DFT results

formula  space group  case  theory  remark  result
CaIr2SiGe  I4mm  -  vdW-DF-cx  -  volume 17 Å³ per atom
In4Sb3P  Cm  -  DFT-r2SCAN  -  energy of formation -0.2 eV per atom
CHfNZr  Pmn2_1  with the lattice vectors of HfMoCN  DFT (LDA)  -  calculated band gap 0.0 eV
ordered Cs0.75Rb1.25S  Pm  -  DFT-PBEsol  -  calculated smallest direct gap 2.023 eV
D022 tantalum trialuminide  -  sheared by +2.25% between the [100] and [001] axes  DFT-PBEsol  without LO-TO splitting  top optical phonon 361 cm⁻¹
NaScPb2O6  R3  +0.5% biaxial strain in the (10-10) plane  MACE-MPA-0 (machine-learned potential)  -  energy relative to the unstrained cell 0.340 meV/atom; mean in-plane stress, positive in tension 0.783 GPa
Al5AsSb4  I-4m2  -  PET-OMAD-S (machine-learned potential)  -  volume 28 Å³ per atom
BiNa2O6Ta  R3  8 GPa  DFT-r2SCAN  -  change in volume -5.019 %